* amorphous InGaZnO4 of low density (5.53 g/cm³), In atom (neighbours O at 2.07, 2.14, 2.17 and 2.30 Å; H at 1.82 Å; nearest metal Ga at 2.96 Å; 1.82 Å from the defect) at an O vacancy holding one H (charge +1; as H on metal; the missing O was bonded to 2 In and 1 Ga; nearest metals In at 2.1 Å, In at 2.2 Å, Ga at 2.9 Å, Zn at 3.8 Å and Zn at 4.1 Å): LAK ΔSCF on r2SCAN geometries (remark: not checked against measurements; a learned potential made the glass; without the cell's charged background, about 0.2 eV higher per unit of positive charge) core-level In 3d binding-energy shift (relative to its element's mean in the defect-free film) 0.56 eV